When an O atom (bonded to C, and to 2 Ir of the surface) of intact adsorbed HCHO on bare Ir(111) (coverage 0.98 per nm²) is calculated with PBEsol ΔSCF on r²SCAN+rVV10 geometries (remark: not checked against measurements; at best metastable, as a reacted form is lower), the O 1s binding energy shift relative to O bonded to C in gas-phase HCHO (work function of the adsorbate-free surface added) is -3.15 eV.
We ran RPBE on Ta(110)-supported Au6 cluster (most favorable adsorption geometry found, cluster unreacted with the surface) (remark: the same calculation in r2SCAN+rVV10 missed its lab check) and found that its Eb = [n E_adatom/slab − E_cluster/slab − (n − 1) E_slab]/n is -0.10 eV, its E_(N−1) + E1 − EN (adsorbed clusters and isolated adatom) is -0.14 eV, its E_form per atom (vs. bulk metal) is -1.12 eV, its cohesive energy per atom of the adsorbed cluster, including its bonding to the surface, vs. free atoms (positive = bound) is 3.58 eV, its reaction energy for dissociation into adsorbed fragments of 4 and 2 atoms is -0.12 eV and its reaction energy for dissociation into adsorbed fragments of 3 and 3 atoms is -0.11 eV.
We ran r²SCAN on an O atom (bonded to 3 In and 1 Zn at 2.01 to 2.32 Å) in low-density a-InGaZnO₄ model with ρ = 5.53 g·cm⁻³ (no defects, quench #5) (remark: such values missed their lab check; a learned potential made the glass) and found that its NQCC C_Q for ¹⁷O is -2.38 MHz and its ηQ is 0.54.
We ran HSE06 on r²SCAN geometries on a Zn atom (neighbours O at 1.87, 1.96, 1.99 and 2.01 Å; nearest metal Zn at 2.90 Å; 2.32 Å from the defect) at an O vacancy (charge +1; the missing O was bonded to 1 In, 1 Ga and 2 Zn; nearest metals In at 1.6 Å, Zn at 2.3 Å, Zn at 2.5 Å, Ga at 2.7 Å and Zn at 3.5 Å) in amorphous In-Ga-Zn oxide (In:Ga:Zn = 1:1:2) (remark: a learned potential made the glass; this form is never the stable one in HSE06) and found that its integrated s spin density within the atom's PAW sphere is -0.002 electrons, its on-site p spin magnetisation within the PAW radius is -0.001 electrons and its l = 2 spin population in the atom's PAW augmentation sphere is 0.005 electrons.
We ran HISS on an interstitially incorporated O₂ molecule in amorphous indium-gallium oxide (In:Ga molar ratio of 1:2) (cavity-adjacent position occupied in the 0 charge state by spin-triplet O₂, both O atoms uncoordinated by metal, εF at the CBM, chemical potential taken from O₂ gas) (remark: a learned potential made the glass; not checked against measurements, and a related check on crystals missed; without dispersion; one site in one model; includes a lasting rearrangement of the glass) and found that its defect formation energy, q = -2 is -0.52 eV.
We ran PBEsol on HSE06 geometries on Sn on Si's site next to interstitial C in diamond cubic Si [Fd-3m] (charge -1, spin 1/2, about Cs symmetry, nucleus: Si with 1 C at 1.76 Å and 2 Si at 2.29 Å, with the most spin) (remark: probably depends on the cell's size) and found that its atomic spin population (Voronoi partitioning) is 0.207 electrons.
When a surface Al atom (bonded to 9 Al, and to Hf of the adsorbate; level with the adsorbate-free surface's top heavy atom; one of 2 alike) beside intact adsorbed HfCl4 on Al(111) (clean surface) (surface coverage 0.91 nm⁻²) is calculated with RPBE ΔSCF on r²SCAN+rVV10 geometries (remark: its lab check passed, but had no case like this), the aluminum 2p3/2 electron binding energy below the Fermi level after calibration against a single experimental peak is 72.46 eV and the Al 2p3/2 binding energy shift relative to the substrate peak is -0.18 eV.
We ran r²SCAN on 4.5×10²⁰ cm⁻³ Al-doped SiC (polytype 3C, F-43m, Si-site dopant fraction 0.926%) (periodically repeated neutral dopants, lattice constants fixed at the undoped r2SCAN values, no SOC) (remark: not checked against measurements) and found that its depth of the Fermi level below the VBM (pristine host, same hole density, compensating jellium) is 0.066 eV.
We ran ωB97M-V/SMD//B3LYP-D4 on the intermediate in the aqueous cleavage of the Si-O bond of Si(OH)3-OSi(OH)3 (a cluster model of SiO2) by H3PO4 with H3O⁺ (3 further explicit waters, etchant at 1 mol/L, its parts already together, associative path; at this point: adduct) and found that its bond order (Wiberg) of the Si–O linkage to the departing fragment is 0.67, its IAO-derived charge of the silicon center is 1.90 e and its charge of the departing O atom in the intrinsic atomic orbital basis is -1.02 e.
We ran HSE on Au on S's site in free-standing monolayer 1T-SnS2 (remark: such sites, shapes and spins missed their lab check) and found that its net spin magnetic moment (q = +1) is 0.0 μB, its nearest-neighbor distance of the Au atom (to Sn) in the +1 charge state is 2.78 angstrom, its QB(Au) at q = +1 is -0.38 e, its net spin magnetic moment (q = 0) is 1 μB, its nearest-neighbor distance of the Au atom (to Sn) in the 0 charge state is 2.76 angstrom and its QB(Au) at q = 0 is -0.39 e.
When the reaction CH3CCHCCH3* → CH3CCH* + CH3C* on Al/Ni-terminated NiAl(110) is calculated with RPBE//rev-vdW-DF2 (remark: not checked against measurements), the reaction energy E_rxn, non-interacting separate adsorbates is -0.40 eV.
We ran r²SCAN ΔSCF on r²SCAN+rVV10 geometries on a C atom (bonded to H, 2 C and Ru; C-C 1.44 to 1.46 Å, C-Ru 2.12 Å; one of 2 alike) of intact adsorbed Ru(EtCp)2 on clean RuAl(110) (surface coverage 1.00 nm⁻²) (remark: not checked against measurements; partly dissociated, with a bond stretched by over 18%; at best metastable, as a reacted form is lower) and found that its C 1s binding energy shift relative to C bonded to H, 2 C and Ru in gas-phase Ru(EtCp)2 (1.43, 1.43 and 2.18 Å from its heavy neighbors), with the adsorbate-free surface's work function added is -0.90 eV, its initial-state part of the C 1s shift (relative to C bonded to H, 2 C and Ru in gaseous Ru(EtCp)2, 1.43, 1.43 and 2.18 Å from its heavy neighbours, after adding the adsorbate-free surface's work function) is 1.26 eV and its final-state (screening) part of the C 1s shift (relative to C bonded to H, 2 C and Ru in gaseous Ru(EtCp)2, 1.43, 1.43 and 2.18 Å from its heavy neighbours, after adding the adsorbate-free surface's work function) is -2.16 eV.
We ran HISS on nitrogen incorporated in place of oxygen in an amorphous oxide of In, Ga and Zn in the atomic ratio 3:1:1 (O site, d(In–O) = 2.06, 2.06, 2.17 Å in the defect-free cell, EF = E_CBM, chemical potentials from ½N₂ and ½O₂) (remark: a learned potential made the glass; not checked against measurements, and a related check on crystals missed; one site in one model) and found that its defect formation energy, q = +1 is 5.46 eV and its defect formation energy, q = -1 is 3.58 eV.
When the gas-phase reaction AgCl(vtms) → AgCl + SiMe3(vinyl) (vtms: vinyltrimethylsilane) is calculated with a collision-limit estimate on r²SCAN-D4//PBE0-D3(BJ) (remark: not checked against measurements), the maximum possible log10 k∞ at 200 °C, k∞ in s⁻¹ is 1.7, the maximum possible log10 k∞ at 300 °C, k∞ in s⁻¹ is 4.6 and the maximum possible log10 k∞ at 400 °C, k∞ in s⁻¹ is 6.6.
When the dissociation of adsorbed CHOH into adsorbed HCO and H on Mo(110) is calculated with RPBE//rev-vdW-DF2 (remark: not checked against measurements), the reaction energy E_rxn, non-interacting separate adsorbates is -1.37 eV.
We ran rev-vdW-DF2 on SiClOC(CH3)(CHC(CH3)(O)) adsorbed on Si-terminated PtSi(011) (axes b < a < c) and found that its shortest O-Si distance (adsorbate O, surface Si) is 1.67 angstrom, its shortest C-Si distance (adsorbate C, surface Si) is 1.97 angstrom, its shortest silicon-silicon bond from adsorbate to surface is 2.31 angstrom, its shortest Si-Pt distance (adsorbate Si, surface Pt) is 2.41 angstrom, its d_max(C-C) within the adsorbate is 1.52 angstrom and its max. C-O bond length (adsorbate) is 1.46 angstrom.
We ran HSE06 on r²SCAN geometries on the F-43m phase of InP with Mg-for-In substitution at 6.25% of the In positions (doping level 1.2×10²¹ cm⁻³) (neutral dopants in a periodic supercell, lattice constants fixed at the undoped r2SCAN+rVV10 values, without SOC) (remark: not checked against measurements) and found that its depth of the Fermi level below the VBM (pristine host, same hole density, compensating jellium) is 0.289 eV.
We ran r²SCAN+rVV10 on rev-vdW-DF2 geometries on an ordered monolayer of the alcohol C8H18O (R-OH → RO* + H*, R = octyl, H* on a surface anion) on bare Cu2O(111) (4.84 molecules per nm², 3 per cell) (remark: not checked against measurements; a non-stoichiometric surface may be more stable; not every molecule is bonded to the surface; protons moved, so the layer isn't quite the equation's product; includes a rearrangement of the surface) and found that its average reaction energy per adsorbate (uncoated surface and gas as reference, negative = favourable) is -1.73 eV.
When an O atom (of a hydroxyl; neighbours Ga at 1.90 Å (which has 4 O), Ga at 1.93 Å (5 O); H at 0.997 Å; 1.0 Å from the defect) at an O vacancy holding two H (charge +2; as one H on metal and a hydroxyl; the missing O was bonded to 1 In and 3 Ga; nearest metals Ga at 1.9 Å, Ga at 2.2 Å, Ga at 2.3 Å, In at 2.5 Å and Ga at 3.6 Å) in amorphous In-Ga oxide (In:Ga = 1:5) is calculated with HSE06 ΔSCF on r²SCAN geometries (remark: a learned potential made the glass; without the cell's charged background, about 0.2 eV higher per unit of positive charge), the O 1s core-level shift (CLS) from the mean O binding energy in the pristine film is 1.95 eV.
When Bi on In's site in zinc-blende InP [F-43m] is calculated with r²SCAN+rVV10 with HSE06 band edges (remark: spin-orbit coupling matters here, and is left out), the (1+/0) donor level above the valence band is 0.76 eV and the (1+/0) donor level below the conduction band is 0.65 eV.
When the band of the torsion of OH bonded to Si (one mode per cell) at the reacting site after the step O-H* + HfBr4 → O-HfBr3* + HBr on α-cristobalite SiO2(101) with 4.9 single silanols per nm² (1.6 nm² cell) is calculated with GGA-PBEsol (remark: not checked against measurements; the product may have lower forms; rough, from few k-points), the in-plane infrared intensity Ix + Iy per cell is 99 km/mol.
We ran rev-vdW-DF2 on the reaction SiHCl2* → SiCl2* + H* on Si-terminated MnP-type RhSi(011) (axes b < a < c) (remark: this method missed its lab check) and found that its energy barrier for the surface reaction from the adsorbed initial state is 0.34 eV.
We ran RPBE ΔSCF on r²SCAN+rVV10 geometries on a C atom (bonded to H and 2 C, and to Si of the surface) of intact adsorbed MgCp2 on adsorbate-free CoSi₂(111) cut to expose an intact Si-Co-Si sandwich layer (surface coverage 0.91 nm⁻²) (remark: not checked against measurements; partly dissociated, with a bond stretched by over 18%) and found that its core-level C 1s binding-energy shift (relative to C bonded to H, 2 C and Mg in gaseous MgCp2, after adding the adsorbate-free surface's work function) is -0.47 eV.
When shear displacement of 1/3[11̄00] across the (0001) slip plane in hexagonal rhenium (Re) [P6₃/mmc, no. 194] is calculated with LDA on r²SCAN geometries (remark: not checked against measurements), the γus (normal relaxation only) is 762 mJ/m² and the γ-surface energy at the full slip vector, atoms relaxed only perpendicular to the slip plane is 230 mJ/m².
We ran r²SCAN+rVV10//rev-vdW-DF2 on Zr7P4 [C2/m] (remark: not checked against measurements) and found that its ΔGf at T = 200 °C (harmonic, reference states: solid Zr, black P) is -1.290 eV per atom, its ΔGf at T = 300 °C (harmonic, reference states: solid Zr, black P) is -1.284 eV per atom and its ΔGf at T = 400 °C (harmonic, reference states: solid Zr, black P) is -1.278 eV per atom.
We ran scalar-relativistic LDA on a single gas-phase pair of neutral Ar and Pb atoms (lowest electronic state found, relative to the separated-atom limit) (remark: not checked against measurements; lacks spin-orbit coupling, which matters here) and found that its potential energy of interaction with the atoms 1 Å apart is 178.8 eV, its potential energy of interaction with the atoms 1.1 Å apart is 120.4 eV, its potential energy of interaction with the atoms 1.2 Å apart is 82.16 eV, its potential energy of interaction with the atoms 1.3 Å apart is 56.40 eV, its potential energy of interaction with the atoms 1.4 Å apart is 38.78 eV and its potential energy of interaction with the atoms 1.5 Å apart is 26.65 eV.
We ran DD-PBE0 on HSE06 geometries on interstitial iron in beta-silicon nitride (q = -2, S = 1, approx. Cs point group) and found that its total spin-up minus spin-down population of the Fe atoms is 2.43 electrons, its total spin-up minus spin-down population of the N atoms is -0.09 electrons and its total spin-up minus spin-down population of the Si atoms is -0.34 electrons.
When Ir(C₂H₄)* → Ir* + C₂H₄* on the Si-terminated IrSi(011) surface (b < a < c) is calculated with harmonic transition-state theory on r²SCAN+rVV10//rev-vdW-DF2 (remark: the same calculation in rev-vdW-DF2 missed its lab check on barriers), the log10 of the rate constant of the forward reaction in s⁻¹ at 200 °C is -2.0, the log10 of the rate constant of the forward reaction in s⁻¹ at 300 °C is 0.6, the log10 of the rate constant of the forward reaction in s⁻¹ at 400 °C is 2.5 and the log10 of the reverse rate constant in s⁻¹ at 300 °C, per site at unit coverages is 7.0.
When the gas-phase reaction SiH3(NsBu2) → SiH2 + HNsBu2 is calculated with CCSD(T)//PBE0-D3(BJ) (remark: not checked against measurements), the Δ‡H at 298 K (one step) is 271.3 kJ/mol.
When substitutional manganese on the tungsten site in 2H-tungsten diselenide is calculated with r²SCAN+rVV10 with HSE06 band edges (remark: a lower state may be missing; less sure for a partly filled d or f shell; this method missed its lab check), the (1+/0) donor level above the valence band is 0.22 eV and the (1+/0) donor level below the conduction band is 1.28 eV.
When orthorhombic ZrSn₂ [Fddd, no. 70] (structure optimized with r2SCAN, axes chosen so that c > b > a) is calculated with HSE06 + Boltzmann transport with a constant relaxation time (remark: the same calculation in r2SCAN missed its lab check on Hall coefficients for a constant mean free path; the mean Hall coefficient's sign depends on the scattering that is assumed), the low-field Hall coefficient R0 for H ∥ a at T = 295 K is -0.954 ×10⁻¹⁰ m³/C, the low-field ordinary Hall constant at 295 K for a field applied along the b direction (positive if hole-like) is -1.52 ×10⁻¹⁰ m³/C, the low-field ordinary Hall coefficient RH at 295 K for B ∥ c is -1.83 ×10⁻¹⁰ m³/C and the ordinary Hall coefficient R0 in the weak-field limit at 295 K, averaged over directions (negative for electron-like carriers) is -1.43 ×10⁻¹⁰ m³/C.
When an O atom (neighbours Ga at 1.81 Å (which has 4 O), Ga at 1.85 Å (4 O), Zn at 1.93 Å (4 O)) in amorphous GaZnO_x (Ga/Zn = 2/1) (no defects, quench #1) is calculated with r²SCAN ΔSCF (remark: not checked against measurements; a learned potential made the glass), the O 1s core-level shift (CLS) from the mean O binding energy in the pristine film is 0.25 eV.